AlInCdSe3Te (space group P1) | r2SCAN | reciprocal of the direction-averaged inverse hole effective mass 0.352 mₑ
PbHf2SiO8 (space group Cmm2) | mTASK | reciprocal of the direction-averaged inverse hole effective mass 2.075 mₑ